1. tetragonal LaRhGa$_5$ (P4/mmm), In replacing Ga ($\mathrm{In_{Ga}}$) (12-fold site), on 1 of 20 sublattice sites: DFT-r2SCAN density of states within about 0.4 eV of the Fermi energy 0.323 states/eV per atom